First-principles data

Compound  Case  Theory  Remark  Bader charge of Zr (ground state) [e]  Bader charge of Zr (with the core hole, counting its charge) [e]
bare monoclinic ZrO2(-111)  surface Zr atom (bonded to 6 O, and to F of the adsorbate; 1.1 Å below the adsorbate-free surface's top heavy atom) beside intact adsorbed XeF2, coverage 0.75 per nm²  r²SCAN on r²SCAN+rVV10 geometries  at best metastable, as a reacted form is lower  2.67  2.71